Simulation summary

TlAgRhF6 in P312, No. 149 by DFT (r2SCAN) -> E_above_hull 54 meV per atom, cohesive energy E_c 3.45 eV/atom, mass density 5.43 g/cm^3, formation energy E_f calculated with spin–orbit coupling (SOC) -1.687 eV/atom
Co2In2Ga in Immm, No. 71 by r²SCAN with spin–orbit coupling -> magnetocrystalline anisotropy coefficient 0.044 MJ/m³, magnetic anisotropy energy (MAE) 0.011 meV per magnetic atom